{"compound": "Ag₃Au₆Al", "space_group": "No. 11", "method": "r2SCAN", "volume [Å³ per atom]": 17}
{"compound": "LiSr₂Al(CN₂)₄", "space_group": "No. 15", "method": "r2SCAN", "average partial charge on lithium by Bader partitioning [e]": 0.91, "average partial charge on strontium by Bader partitioning [e]": 1.64, "average partial charge on aluminum by Bader partitioning [e]": 2.52, "average partial charge on carbon by Bader partitioning [e]": 1.78, "average partial charge on nitrogen by Bader partitioning [e]": -1.73}
{"compound": "CaRh₄O₈", "space_group": "No. 166", "method": "r2SCAN", "average Bader volume per Ca atom [Å3]": 12.5, "average Bader volume per Rh atom [Å3]": 11.9, "average Bader volume per O atom [Å3]": 13.5}
{"compound": "SrAuCd", "space_group": "No. 62", "method": "r2SCAN", "imaginary dielectric function ε_2 (interband only) at 0.5 eV": 65, "imaginary dielectric function ε_2 (interband only) at 0.75 eV": 44, "imaginary dielectric function ε_2 (interband only) at 1 eV": 31, "imaginary dielectric function ε_2 (interband only) at 1.25 eV": 22, "imaginary dielectric function ε_2 (interband only) at 1.5 eV": 17, "imaginary dielectric function ε_2 (interband only) at 2 eV": 15}
{"compound": "Zr₃AuAl₃Si₂", "space_group": "No. 189", "method": "r2SCAN", "wavelength of the dip in reflectivity [nm]": 440, "dip reflectivity R_dip [%]": 47}
{"compound": "SrAg2SnS4", "space_group": "I222", "method": "r2SCAN + spin-orbit coupling", "VB spin splitting [meV]": 0.00, "conduction-band spin splitting [meV]": 0.00}
{"compound": "BaAg2SiSe2S2", "space_group": "C2", "method": "r2SCAN+rVV10", "volume [Å³ per atom]": 24}
{"compound": "Mg₂Rh₃As", "space_group": "No. 166", "method": "r2SCAN", "formation energy per atom [eV per atom]": -0.5}
{"compound": "rock-salt LaBi", "method": "r2SCAN+rVV10", "plasma energy ħω_p [eV]": 1.03, "r.m.s. Fermi speed [×10⁵ m/s]": 4.28, "resistivity–mean free path product (ρλ) [×10⁻¹⁶ Ω m²]": 209}
{"compound": "Fe₂MnSi", "space_group": "No. 123", "method": "r2SCAN", "absorption cross section per unit volume of a small sphere in water from 400 to 700 nm [μm²/μm³]": 14, "absorption cross section per unit volume of a small sphere in water from 700 to 1350 nm [μm²/μm³]": 3.3}
{"compound": "BaY₆Si₃B₆O₂₄F₂", "space_group": "No. 156", "method": "HSE06", "calculated bandgap [eV]": 7.1}
{"compound": "CrMn2Co", "space_group": "P4/mmm", "method": "r2SCAN", "volume [Å³ per atom]": 13}
{"compound": "Ti₂Ta₂C₃", "space_group": "No. 12", "method": "r2SCAN", "unscreened Drude plasma frequency ħω_p [eV]": 2.98, "minimum unscreened plasma energy over polarizations [eV]": 2.81, "lowest plasmon energy [eV]": 22.61, "solar absorptivity of the opaque material [%]": 46, "visible light transmission (VLT) through a 10 nm film [%]": 25, "energy width ΔE of the hyperbolic window [eV]": 0.00}
{"compound": "RbLiUSe3", "space_group": "Cmcm", "method": "r2SCAN+rVV10", "formation energy per atom [eV per atom]": -1.6}
{"compound": "SrZnGe₂", "space_group": "No. 63", "method": "r2SCAN", "elastic stiffness C44 [GPa]": 48.5, "elastic stiffness C55 [GPa]": 32.2, "elastic stiffness C66 [GPa]": 36.2}
{"compound": "Sn₂SbO₆", "space_group": "No. 136", "method": "r2SCAN", "wavelength of the dip in reflectivity [nm]": 460, "dip reflectivity R_dip [%]": 6}
{"compound": "SrAg₅Zn₂", "space_group": "No. 71", "method": "r2SCAN", "shear modulus of elasticity [GPa]": 19.1, "E [GPa]": 52.5, "Poisson coefficient": 0.37, "volumetric mass density [g/cc]": 7.81, "modulus of hydrostatic compression [GPa]": 66.2, "A^U": 0.86}
{"compound": "C12H9BrN2O2S", "space_group": "P-1", "method": "r2SCAN+rVV10", "average Bader volume per C atom [Å3]": 10.2, "average Bader volume per H atom [Å3]": 5.6, "average Bader volume per O atom [Å3]": 17.3, "average Bader volume per N atom [Å3]": 12.8, "average Bader volume per S atom [Å3]": 5.6, "average Bader volume per Br atom [Å3]": 40.4}
{"compound": "BaTaSe3", "space_group": "P63/mmc", "method": "r2SCAN+rVV10", "occupation n_5p per Ba atom": 6.0, "occupied Ba 5p band center relative to the Fermi level [eV]": -14.40, "occupation n_5d per Ta atom": 3.8, "occupation n_4p per Se atom": 4.8, "occupied Se 4p band center relative to the Fermi level [eV]": -3.75}
{"compound": "Sr₂Rh₄PtSn₃", "space_group": "No. 115", "method": "r2SCAN", "unscreened Drude plasma frequency ħω_p [eV]": 2.76, "minimum unscreened plasma energy over polarizations [eV]": 2.69, "lowest plasmon energy [eV]": 12.74, "negative of the ratio of the real to the imaginary part of the permittivity at 633 nm": 0.21, "solar absorptivity of the opaque material [%]": 42, "visible light transmission (VLT) through a 10 nm film [%]": 31}
{"compound": "C₂H₆FeO₆", "space_group": "No. 14", "method": "r2SCAN+U+rVV10", "magnetization M [μB/atom]": 0.0}
{"compound": "YAuP₂", "space_group": "No. 129", "method": "r2SCAN", "mean imaginary part of the interband dielectric function from 800 to 2500 nm": 17}
{"compound": "Ag₃Ni₃PtO₈", "space_group": "No. 12", "method": "r2SCAN+U", "shortest Ni–O bond length [Å]": 1.94, "shortest Pt–O bond length [Å]": 1.99, "shortest Ag–O bond length [Å]": 2.04}
{"compound": "chrysoberyl-type BeCr₂O₄", "method": "HSE06", "calculated minimum direct band gap [eV]": 4.64}